Simulation summary

N4IBr3Cl4 (P-1) was studied in rVV10, where its hole mass (harmonic mean over directions) equals 1.537 m_e, its shear modulus (Hill average) equals 4.47 GPa, its Young's modulus (Hill average) equals 11.52 GPa, its highest zone-centre vibration of the computed cell equals 2301 cm⁻¹, its energy of mixing from NBrCl and NICl in the P-1 structure equals 2.051 meV/atom and its Poisson's ratio (Hill average) equals 0.287.

tetragonal CdSn3Te4 (P4/mmm) was studied in DFT-HSE06, where its density of states within about 0.2 eV of the Fermi level equals 0.113 states/eV per atom, its shear modulus (Hill average) equals 25.27 GPa, its Young's modulus (Hill average) equals 63.95 GPa, its elastic constant C11 equals 76.55 GPa, its elastic constant C12 equals 43.52 GPa and its elastic constant C13 equals 13.92 GPa.